With DFT (r2SCAN), we obtain for the complex formed by Hf-site Nb and a vacancy on the Hf sublattice in monoclinic HfO2 (charge -3, atom: O with 2 Hf at 1.93 to 2.00 Å, 2.1 Å from the defect) a ground-state partial charge on oxygen from Bader analysis of -1.20 e and an O Bader charge variation ΔQ with respect to the perfect lattice of 0.09 e.